According to PBE+D3(BJ), 1T-tantalum disulfide [P-3m1, no. 164] (+1% uniaxial strain along [1-100]) has a density of states within about 0.2 eV of the Fermi energy of 0.480 states/eV per atom, an average v<sub>F</sub> of 5.470 10⁵ m/s, an E(ε) − E(0) of 1.020 meV per atom and an axial stress under uniaxial loading (tensile positive) of 1.648 GPa.

At the DFT-r2SCAN level, rock-salt NbC [Fm-3m] shows a C<sub>44</sub> of 171.8 GPa, a ν<sub>VRH</sub> of 0.231, a v<sub>L</sub> (polycrystal) of 8.751 km s⁻¹, an aggregate shear-wave velocity V<sub>S</sub> of 5.175 km s⁻¹ and a Θ<sub>D</sub> (elastic) of 757.3 K. As measured, it has a C44 of 150 GPa (rock salt, single crystal), a Poisson's ratio of 0.21 (fcc) and a Debye temperature of 761 K (calorimetric, per gram-atom of alloy, low-temperature heat capacity).

According to DFT-PBEsol, cubic potassium niobate [Pm-3m, no. 221] (-2.25% biaxial strain in the (110) plane, other dimensions held) has a calculated bandgap energy of 1.51 eV.

According to PBE+D2, rhombohedral GeSb<sub>2</sub>S<sub>2</sub>Te<sub>2</sub> [R3m, no. 160] (remark: doubtful: the gap is so narrow that the bands may be crossed or inverted) has a calculated minimum direct band gap of 0.229 eV.

At the DFT-PBE level, La3CrGeSi [Pnma] shows a V/N of 26.9 Å³ per atom.

At the DFT-PBE level, monoclinic Sc<sub>3</sub>In<sub>2</sub>N<sub>5</sub> [C2/m, no. 12] (remark: doubtful) shows a reciprocal of the direction-averaged inverse hole effective mass of 0.790 mₑ.

According to DFT-PBEsol, Y2TaNbO8 [C2] (+2.4% biaxial strain in the (010) plane) has a longest Y–neighbour distance in the first coordination sphere of 2.425 Å and an ε<sub>⊥</sub> (normal to the (010) plane) of -1.711 %.

According to MACE-MPA-0 (machine-learned potential), hexagonal PbSrPt<sub>2</sub>O<sub>6</sub> [P-6m2, no. 187] (remark: without LO-TO splitting) has a top zone-centre optical mode of 598 1/cm.

At the DFT-PBEsol level, monoclinic SnGe<sub>2</sub>Si<sub>2</sub> [Cm, no. 8] (-3% biaxial strain in the (100) plane) shows an E(ε) − E(0) of 21.74 meV per atom and an average in-plane normal stress (+ tensile, − compressive) of -4.901 GPa.

At the DFT-PBE level, orthorhombic Hf<sub>2</sub>CoNi<sub>3</sub>Si<sub>4</sub> [C222, no. 21] (-2.25% biaxial strain in the (100) plane) shows a unit cell dimension a of 5.411 Å, a b of 9.484 Å, a unit-cell parameter c of 5.171 Å, a crystallographic density D<sub>x</sub> of 8.814 g/cm^3, a mean distance to the closest neighbouring atom of 2.352 Å and a minimum first-shell coordination distance d<sub>min</sub> of Ni of 2.238 Å.

At the DFT-r2SCAN level, tetragonal Ta<sub>3</sub>W<sub>2</sub>C<sub>5</sub> [I4/mmm, no. 139] (-1.6% biaxial strain in the (001) plane) shows a density of states within about 0.2 eV of the Fermi energy of 0.307 states/eV per atom.

According to DFT-PBEsol, RuCuAl4 [P4/mmm] (-1.5% biaxial strain in the (110) plane) has a V/N of 16.2 Å³ per atom.

At the DFT-PBEsol level, GeSiN2O [Cm] (-2.25% biaxial strain in the (100) plane, other dimensions held) shows a reciprocal of the direction-averaged inverse hole effective mass of 1.850 mₑ, an E(ε) − E(0) of 12.63 meV per atom and an average in-plane normal stress (+ tensile, − compressive) of -6.924 GPa.

At the DFT (LDA) level, monoclinic Ag<sub>2</sub>In<sub>2</sub>Si [Cm, no. 8] (at 16 GPa) shows a density of states within about 0.2 eV of the Fermi energy of 0.332 states/eV per atom.

At the DFT-PBEsol level, rhombohedral MgPbO<sub>3</sub> [R3c, no. 161] (remark: doubtful) shows a reciprocal of the direction-averaged inverse hole effective mass of 1.932 mₑ.

At the PET-MAD-S 1.6+D3(BJ) (machine-learned potential) level, rhombohedral Hg<sub>2</sub>SeTe [R3m, no. 160] shows a C<sub>44</sub> of 10.46 GPa, a ν<sub>VRH</sub> of 0.377, a v<sub>L</sub> (polycrystal) of 2.740 km s⁻¹, an aggregate shear-wave velocity V<sub>S</sub> of 1.216 km s⁻¹ and a Θ<sub>D</sub> (elastic) of 128.6 K.